compound & space group & case & method & substitution energy [eV] \\
\hline
SrRh$_{6}$As$_{4}$ & P-6m2, #187 & Bi replacing As (9-fold site), on 1 of 12 sublattice sites & r2SCAN+SOC & 2.1 \\